DFT results

CuAlGeTe₄ [I4̄, no. 82]; r²SCAN; mean atomic volume: 30 Å3/atom
Ca₆FeSb₂ [P6̄2m, no. 189]; r²SCAN; mean atomic volume: 31 Å3/atom
Pd₃S₈ [R3̄, no. 148]; r²SCAN; mean atomic volume: 18 Å3/atom
Mg₃Al [I4/mmm, no. 139], no spin; r²SCAN; mean atomic volume: 21 Å3/atom